First-principles data

| compound | symmetry | theory | result |
|---|---|---|---|
| AsSBr | Ama2 | r2SCAN+D4 | crystal density 3.37 g/cm3 |
| SrMg4P | Cmcm | r2SCAN | crystal density 2.56 g/cm3; formation energy ΔEcp relative to the most competing phases 115 meV/atom; cohesive energy 2.41 eV atom⁻¹; density of states at the Fermi energy 0.39 per eV per atom |
| RbClF2 | R-3m | r2SCAN+rVV10 | crystal density 3.58 g/cm3; formation energy ΔEcp relative to the most competing phases -63 meV/atom; cohesive energy 2.88 eV atom⁻¹ |
| alpha-titanium nitride bromide | - | r2SCAN+rVV10 | crystal density 4.31 g/cm3; cohesive energy 5.37 eV atom⁻¹ |